Computed values

Task: estimate the r2SCAN+rVV10 result for C$_{28}$H$_{24}$N$_{4}$O$_{14}$S$_{6}$ in P$\bar{1}$.
Answer: shortest C–S distance 1.76 Å

Q: What does r2SCAN+rVV10 give for AuTeBr in P2$_{1}$/c?
A: The shortest Au–Br distance is 2.53 Å and the shortest Au–Te distance is 2.63 Å.

Task: estimate the r²SCAN result for Ba$_{2}$Sr$_{5}$Au$_{4}$ in C2/m.
Answer: shortest Sr–Au distance 3.18 Å and shortest Ba–Au distance 3.34 Å

Task: estimate the r²SCAN result for V$_{2}$MoCr in F$\bar{4}$3m.
Answer: shortest V–Cr distance 2.58 Å and shortest V–Mo distance 2.58 Å